Crystal & Symmetry & Method & V/N [Å3/atom] \\
\hline
L12 GeNi$_3$ & - & PET-OMat-S (machine-learned potential) & 11.4 \\
AsCaZn & No. 12 & GGA-PBEsol & 22.0 \\